Q: What does PBEsol give for a neutral calcium vacancy (V_{Ca}) in Ca2HfIr3 [P6_3/mmc] (36-atom cell)?
A: The density of states within about 0.4 eV of the Fermi level is 0.630 states/eV per atom.